Simulation summary

Zn4Mg4S3O2SeTe2 in Pmm2 by DFT-PBEsol (remark: doubtful: the cell and its end members may not have kept one structure) => E_mix (ref. Zn8S3O2SeTe2 and Mg8S3O2SeTe2, both Pmm2) 7.845 meV per atom